{"compound": "Ge2SiN4", "space_group": "Cc", "system": "neutral N vacancy (site 3 of 4), 28-atom cell", "method": "DFT-PBEsol", "remark": "doubtful", "total magnetic moment per cell [μ_B]": 1}
{"compound": "BaCoNiAs2 (100)", "space_group": "I-4m2", "system": "7.9 Å slab", "method": "DFT (LDA)", "mean density of states in a window of roughly ±0.2 eV centred on EF [states/eV per atom]": 0.697}